Computed values

crystal, space group, system, theory, remark, result
TiPt4CoRu2, "P4/mmm, No. 123", -, PET-OMat-S (machine-learned potential), not the ground state, single-crystal elastic constant C44 153.6 GPa; Poisson's ratio (Voigt–Reuss–Hill average) 0.268; aggregate compressional wave velocity VP 5.059 km s⁻¹; shear sound speed (polycrystalline) 2.849 km s⁻¹; Debye temperature ΘD from the average sound velocity 387.2 K
ordered In0.875Al0.125N, "Amm2, No. 38", -, r2SCAN, -, average volume per atom 14.9 Å^3/atom
TiFe2CoNi, P4mm, -, PBEsol, -, average volume per atom 11.9 Å^3/atom
CHBr3, "P6_3, No. 173", external pressure of 8 GPa, TASK, doubtful, directional harmonic mean hole mass ⟨1/mh*⟩⁻¹ 0.850 m_e
chalcopyrite AgInS2, I-42d, -1.5% uniaxial strain along [110], PBEsol, doubtful: the gap is so narrow that the bands may be inverted, directional harmonic mean hole mass ⟨1/mh*⟩⁻¹ 0.151 m_e
NiPt2Mn3Fe2, "Pmm2, No. 25", -, r2SCAN, -, magnetization M 2.13 μ_B/atom
C4H5N3O5, "P-1, No. 2", -, HISS, doubtful, directional harmonic mean hole mass ⟨1/mh*⟩⁻¹ 3.199 m_e
Pd3Fe5Pt2, "P2/m, No. 10", -, PBEsol, -, magnetization M 1.61 μ_B/atom